Q: What does HSE give for C18H14BrN3O2 (P-1)?
A: The computed band-gap energy is 2.34 eV.

Task: estimate the HSE result for zinc selenogallate (P-42m).
Answer: computed band-gap energy 2.18 eV
In the lab, ZnGa2Se4 (phase not stated) shows a band gap of 2.2 eV (298 K, approximate value).

Task: estimate the HSE result for CrNb4S8 (P63/mmc).
Answer: computed band-gap energy 0.00 eV

Q: What does HSE give for NiPdCuAu (I-4m2)?
A: The computed band-gap energy is 0.00 eV.

Q: What does HSE give for Sr2CaP4 (Fdd2)?
A: The computed band-gap energy is 1.49 eV.

Task: estimate the r²SCAN result for Ca4MgIn (C2/m).
Answer: computed band-gap energy 0.00 eV

Task: estimate the r²SCAN+U result for Na2VF5 (C2/c).
Answer: computed band-gap energy 2.02 eV

Q: What does r²SCAN give for CaMgPd2Si2 (P-3m1)?
A: The computed band-gap energy is 0.00 eV.

Task: estimate the HSE result for Ti2Fe3Ge (R-3m).
Answer: computed band-gap energy 0.00 eV

Task: estimate the r²SCAN result for CaRu2GeSi (I4mm).
Answer: computed band-gap energy 0.00 eV

Q: What does r²SCAN+U give for V2Si2O7 (Fd-3m)?
A: The computed band-gap energy is 2.10 eV.

Q: What does HSE give for GeNb2O6 (Cc)?
A: The computed band-gap energy is 2.69 eV.